Computed values

## Ti3Sn [Cmcm]
MS1 results
density of states within about 0.2 eV of the Fermi level: 0.912 states/eV per atom

## CrNi5Zn4 [P4/mmm]
r²SCAN results
density of states within about 0.2 eV of the Fermi level: 0.535 states/eV per atom

## La6RhSn2 [P-62m], (10-10) surface, 7.3 Å film
r²SCAN results
density of states within about 0.2 eV of the Fermi level: 1.071 states/eV per atom

## Ta2MoGa (110) [P4/mmm], slab thickness = 7.0 Å
r²SCAN results
density of states within about 0.2 eV of the Fermi level: 0.675 states/eV per atom

## Y2Sc2Ge2N (100) [I4/mmm], slab thickness = 10.6 Å
HSE06 results
density of states within about 0.2 eV of the Fermi level: 0.308 states/eV per atom

## SrLa2Cu6 (10-10) [P6/mmm], slab thickness = 12.8 Å
AM05 results
density of states within about 0.2 eV of the Fermi level: 0.732 states/eV per atom

## PdPb2, thin film exposing the (100) face, ≈14-Å-thick layer
r2SCAN+SOC results
remark: doubtful
density of states within about 0.2 eV of the Fermi level: 0.523 states/eV per atom

## RuRh3 [Pm-3m]
r²SCAN results
density of states within about 0.2 eV of the Fermi level: 1.151 states/eV per atom
mean Fermi velocity: 5.183 10⁵ m/s

## Fr3Bi (110) [Fm-3m], slab thickness = 13.3 Å
GGA-PBEsol results
remark: doubtful
density of states within about 0.2 eV of the Fermi level: 0.699 states/eV per atom

## Ti2Ru3Al [P4/mmm], (101) surface, 8.6 Å film
GGA-PBEsol results
density of states within about 0.2 eV of the Fermi level: 0.500 states/eV per atom

## NaNiO2 [P21/c], (010) surface, 4.5 Å film
PBEsol+U+SOC results
density of states within about 0.2 eV of the Fermi level: 0.415 states/eV per atom
largest spin moment on one atom: 1.429 μB
largest orbital moment on one atom, in size: 0.204 μB

## SrPd2ZnAl (100) [I-4m2], slab thickness = 4.2 Å
OFR2 results
density of states within about 0.2 eV of the Fermi level: 0.347 states/eV per atom